DFT results

In<sub>4</sub>B<sub>2</sub>As<sub>5</sub>Sb [P3m1, trigonal]; DFT-PBEsol; enthalpy of formation: 0.23 eV/atom
SnMgKRbTe<sub>4</sub> [P422, tetragonal]; DFT-r2SCAN; volume: 36.0 A^3/atom
AuSrAs [P-6m2, hexagonal], +2.4% biaxial strain in the (0001) plane; r2SCAN+SOC; calculated energy band gap: 0.00 eV
Co<sub>3</sub>FeGe [Cmcm, orthorhombic], at 2 GPa; DFT-r2SCAN; average DOS within approximately ±0.2 eV of the Fermi level: 0.527 states/eV per atom; spin polarisation near the Fermi level: -37.68 %; maximum site-projected spin moment: 3.038 μ_B